1. MnCr₃Zr₂ (No. 12): r2SCAN elastic constant C11 171 GPa, elastic constant C12 37.4 GPa, elastic constant C13 64.0 GPa, elastic constant C22 203 GPa, elastic constant C23 38.1 GPa, elastic constant C33 189 GPa
2. Mn3In2F8 (C2/m): r2SCAN+U+rVV10 elastic constant C11 17.7 GPa, elastic constant C12 12.9 GPa, elastic constant C13 16.1 GPa, elastic constant C22 54.5 GPa, elastic constant C23 19.0 GPa, elastic constant C33 48.3 GPa
3. ScRh2In (P4/mmm): r2SCAN elastic constant C11 239 GPa, elastic constant C12 116 GPa, elastic constant C13 134 GPa, elastic constant C33 229 GPa, elastic constant C44 84.0 GPa, elastic constant C66 96.7 GPa
4. SnCa₅Se₆ (No. 12): r2SCAN+rVV10 elastic constant C11 97.1 GPa, elastic constant C12 27.9 GPa, elastic constant C13 37.0 GPa, elastic constant C22 97.3 GPa, elastic constant C23 36.9 GPa, elastic constant C33 87.7 GPa